Q: What does rev-vdW-DF2 give for the reaction Ru(dmbd)(CO)3* → Ru(dmbd)(CO)2* + CO* on Al-terminated RuAl(100) precovered with 1.9 CH3CH(CH2)CH3 per nm² (1.61 nm² cell, dmbd: 2,3-dimethylbutadiene) (remark: the saddle has no imaginary mode on a rigid slab)?
A: The Ru-C distance in the transition state (breaking bond) is 2.66 Å, the net Bader charge on the adsorbate in the transition state is -2.57 e and the zero-point correction to the forward barrier is -0.05 eV.